Computed values

R3c ZnSnO3 (11-20) on top of Cc Ga2Se3 (010) was studied in r2SCAN+rVV10 with HSE06 band edges, where its barrier height for holes going from ZnSnO3 to Ga2Se3 equals -2.37 eV and its barrier height for electrons going from Ga2Se3 to ZnSnO3 equals -1.28 eV.

Within r2SCAN+rVV10 with HSE06 band edges, P-3m1 HfS2 (0001) on top of R-3 CaSnO3 (0001) is found to have a barrier height for holes going from HfS2 to CaSnO3 of -0.52 eV and a barrier height for electrons going from CaSnO3 to HfS2 of -3.48 eV.

Within r2SCAN+rVV10, Fd-3m LaPt2(110) on Fd-3m MgSc2S4(110) (remark: this method failed a lab check: work of separation) is found to have an interfacial work of separation of 1.88 J m-2.

the interface of β-Al0.25In0.25Ga1.5O3 with β-Al1.5In0.25Ga0.25O3, coherently strained to (010)-oriented β-Al0.25In0.25Ga1.5O3 was studied in a dielectric-dependent hybrid + SOC, where its barrier height for electrons going from β-Al0.25In0.25Ga1.5O3 to β-Al1.5In0.25Ga0.25O3 equals 0.927 eV, its calculated band gap of β-Al0.25In0.25Ga1.5O3 equals 4.944 eV and its calculated band gap of β-Al1.5In0.25Ga0.25O3 equals 6.067 eV.

an Y (0001) coating on V-terminated VB2 (0001) was studied in r2SCAN+rVV10 (remark: this method failed its lab check), where its interfacial work of separation equals 3.35 J m-2, its Wad (capped at 2γ_metal) equals 2.42 J m-2 and its equilibrium contact angle equals 0 degrees.

Within r2SCAN with hybrid band edges, amorphous Sc0.6Ge0.4O1.24N0.31 on 4H-SiC (remark: a learned potential made the glass) is found to have a valence band offset (VBO, barrier for holes from 4H-SiC into Sc0.6Ge0.4O1.24N0.31) of 1.425 eV.

Mo3Ta on amorphous ZrO2 was studied in r2SCAN with HSE06 band edges (remark: a learned potential made the glass; doubtful), where its p-type Schottky barrier height equals 3.897 eV.

F-43m AlP (110) grown on P-4m2 AlInP2 (112) [zincblende (110)] was studied in r2SCAN+rVV10, where its interfacial work of separation equals 2.12 J m-2, its shortest distance across the interface equals 2.37 Å and its interface dipole Δ equals 0.10 eV.

a-SiO2/largely crystalline HfO2 with a mixed LaO_x–TlO_x layer (75% La, 25% Tl) was studied in r2SCAN with HSE06's opening (remark: a learned potential made the glass), where its calculated slab band gap equals 4.559 eV.

I4/m Ti5Te4 (110) grown on I-42d CdSnAs2 (110) was studied in r2SCAN+rVV10 (remark: this method failed a lab check: work of separation), where its interfacial work of separation equals 0.88 J m-2.

crystalline Nb on amorphous Al2O3 with 2 O/nm² between them was studied in r2SCAN (remark: a learned potential made the glass; this method failed its lab check), where its effective work function of the metal on the dielectric equals 3.891 eV.

Within r2SCAN+rVV10 with HSE06 band edges, Fm-3m BaS (100) on top of P4_12_12 SiO2 (001) is found to have a barrier height for holes going from BaS to SiO2 of 3.23 eV and a barrier height for electrons going from SiO2 to BaS of -1.26 eV.

I-42d ZnSnAs2(100) on F-43m CdS(100), fit 2 was studied in HSE06 (remark: not checked against measurements), where its barrier height for holes going from ZnSnAs2 to CdS equals 1.19 eV and its barrier height for electrons going from CdS to ZnSnAs2 equals -0.26 eV.

Within r2SCAN+rVV10, Fm-3m Cu (110) grown on R-3m Bi2Se3 (0001) is found to have a shortest distance across the interface of 2.33 Å and an interface dipole Δ of -0.12 eV.

Within r2SCAN+rVV10, Cmcm TiSi2(010) on P-3m1 Ta2C(10-10) is found to have an interfacial work of separation of 4.86 J m-2, a shortest distance across the interface of 2.47 Å and a ΔΦ (TiSi2 relative to Ta2C) of 0.90 eV.

P-4m2 InGaSb2 (100) [zincblende (110)] on top of Fd-3m C (110) was studied in r2SCAN+rVV10 with HSE06 band edges, where its barrier height for holes going from InGaSb2 to C equals 0.33 eV and its barrier height for electrons going from C to InGaSb2 equals -4.86 eV.